Q: What does PBE give for Sr2Au2Bi (space group P4/mbm)?
A: The volume is 29.3 Å³/atom.

Task: estimate the r2SCAN result for ScRhAs (space group Pnma).
Answer: net moment 0.00 μB/atom